DFT results

| crystal | case | theory | remark | initial-state O 1s core-level binding energy shift relative to the O average in the defect-free film [eV] | change in the atom's initial-state O 1s binding energy on introducing the defect [eV] |
|---|---|---|---|---|---|
| amorphous phase of InGaZnO4 (3 K/ps quench) | O atom (bonded to 2 In and 1 Ga; 3.04 Å from the defect) at an O vacancy (charge 0; the missing O was bonded to 3 In and 1 Zn; nearest metals Zn at 1.7 Å, In at 1.8 Å, In at 2.6 Å, In at 3.1 Å and In at 3.3 Å) | r²SCAN | not checked against measurements; a learned potential made the glass; with the core hole its sign may differ | -0.10 | 0.06 |